Calculated properties

Within r2SCAN, harmonic, tetragonal BiTh$_{2}$Sb in No. 123 is found to have a minimum optical phonon frequency at q = 0 (r2SCAN, imaginary given as negative) of 33 cm^-1, a highest zone-centre mode frequency from r²SCAN, neglecting LO–TO splitting of 145 cm^-1, a lowest r2SCAN vibrational frequency among modes that double the unit cell (negative for an imaginary mode) of 27 cm^-1, a most negative vibrational frequency with the r2SCAN meta-GGA (0 if all frequencies are real) of 0 cm^-1, a maximum phonon energy ħω_max (r²SCAN) of 145 cm^-1 and a ⟨ω$_{ph}$⟩ (r2SCAN) of 92 cm^-1.
Experiment gives ZrSi (phase not stated) a resistivity of 49.4 μΩ cm (293 K). β-zirconium monosilicide in No. 63 was studied in r²SCAN, where its electron-phonon resistivity at 300 K equals 13.4 μΩ cm.
orthorhombic La$_{2}$O$_{2}$(CO$_{3}$) (lanthanum oxycarbonate) in No. 63 was studied in r2SCAN+D4, where its E$_{form}$ equals -3.07 eV/atom.
Within r²SCAN, CsIrS2 in P6_3/mmc is found to have a mass per unit volume of 7.23 g/cm^3 and a cohesive energy of the solid of 4.24 eV/atom.
CaN2Nb in R-3m was studied in r²SCAN, where its E$_{form}$ equals -1.38 eV/atom.
Within r²SCAN, tetragonal CuSr$_{2}$LiH$_{6}$ in No. 123 is found to have a net magnetization of 0.00 Bohr magnetons per atom.
orthorhombic Cs$_{2}$MoS$_{4}$ (cesium tetrathiomolybdate) in No. 62 was studied in DD-r2SCANH with spin-orbit coupling, where its calculated E$_{gap}$ equals 3.41 eV.
Experiment gives HfN (Fm-3m) a density of 13.8 g/cm³. Experiment gives HfN (NaCl type, Fm-3m) a cohesive energy of 7.99 eV per atom. HfN in P63/mmc was studied in r²SCAN, where its mass per unit volume equals 13.26 g/cm^3, its cohesive energy of the solid equals 7.10 eV/atom and its density of states at the Fermi energy equals 0.303 per eV per atom.
Within an independent-particle absorption spectrum (r2SCAN, shifted to HSE06's gap), triclinic MoTiHg$_{3}$O$_{2}$F$_{8}$ in No. 2 is found to have a refractive-index anisotropy at 589 nm of 0.653, a real part of the complex refractive index at 589 nm of 2.15 and a calculated energy of the absorption threshold above the fundamental gap of 0.04 eV.
monoclinic Cd$_{2}$As$_{3}$I in No. 15 was studied in r²SCAN, where its electron band mass equals 0.30 m_e.
trigonal Bi$_{2}$AgRbO$_{4}$ in No. 164 was studied in r²SCAN, where its high-frequency dielectric constant equals 5.48, its minimum optical vibrational frequency equals -61 cm^-1 and its max. Gamma-point phonon frequency (incl. LO/TO splitting) equals 588 cm^-1.
orthorhombic Cs$_{2}$TeSe$_{4}$ in No. 63 was studied in r2SCAN+rVV10, where its net magnetization equals 0.00 Bohr magnetons per atom.
NbBe in Cmcm was studied in PBEsol, where its electron-phonon resistivity at 300 K equals 29.1 μΩ cm.
Within HSE06, orthorhombic Pr$_{2}$O$_{2}$Se (praseodymium oxyselenide) in No. 38 (remark: 4f levels left out) is found to have a calculated E$_{gap}$ of 3.26 eV.
Within r2SCAN+rVV10, monoclinic Pd$_{2}$CsAs$_{2}$ in No. 12 is found to have a mass per unit volume of 6.35 g/cm^3, an energy above the lowest-energy combination of other phases of -34 meV per atom, a cohesive energy of the solid of 3.71 eV/atom and a density of states at the Fermi energy of 0.28 per eV per atom.
Within r²SCAN, orthorhombic Rb$_{2}$P$_{3}$ in No. 69 is found to have a high-frequency dielectric constant of 4.43.
monoclinic AlCa$_{3}$N$_{3}$ in No. 14 was studied in DD-r2SCANH, where its calculated E$_{gap}$ equals 4.28 eV.
orthorhombic Hf$_{3}$CTe in No. 63 was studied in r²SCAN, where its V/N equals 18.1 Å³/atom.
Within r2SCAN+D4 with independent particles and r2SCAN+D4's gap, monoclinic SbTeI (antimony telluroiodide) in No. 12 is found to have an independent-particle electronic dielectric constant of 12.28 and a spread in the absorption edge across light polarizations of 0.16 eV.
monoclinic MgBr$_{2}$O$_{4}$ in No. 14 was studied in r²SCAN, where its static dielectric constant κ equals 5.6.
Within r2SCAN, with a core hole, PaPtP in P-6m2 (element: Pt) is found to have a mean E$_{B}$(Pt 4f7/2) with the core hole included of 72.94 eV and a span of 4f7/2 XPS binding energies over all platinum sites of 0.00 eV.
Within r²SCAN, hexagonal NbScB$_{4}$ in No. 191 is found to have a width of the photon-energy interval showing hyperbolic behaviour of 0.00 eV, a chroma of 3, a L* value of 78, a red–green coordinate a* of 0.00, a CIELAB b* of 3 and a minimum plasma energy over polarizations of 3.63 eV.
Within r2SCAN+rVV10, trigonal Au$_{3}$K$_{2}$BH$_{4}$ in No. 143 is found to have a minimum plasma energy over polarizations of 0.49 eV, a solar-weighted absorptance of a planar surface of 45 %, a LSPR quality factor −ε′/ε″ (λ = 633 nm) of 0.80, a reflectance at 633 nm of 48 %, a luminous transmittance in daylight (10 nm film) of 75 % and a reflectivity difference ΔR between polarisations at λ = 633 nm of 53 points.
MgPtH in P4/mmm was studied in r²SCAN, where its minimum over directions of the r2SCAN phonon-limited resistivity ρ at 300 K equals 3.42 μΩ cm, its maximum-to-minimum directional resistivity ratio from the r²SCAN functional equals 2.92, its phonon-limited resistivity at 77 K from the Ziman formula (r2SCAN) equals 1.22 μΩ cm, its r2SCAN phonon-limited TCR at 300 K equals 0.406 % per K, its Drude momentum relaxation time at T = 300 K calculated with r²SCAN equals 13.8 fs and its intraband plasma energy at the r2SCAN level equals 7.63 eV.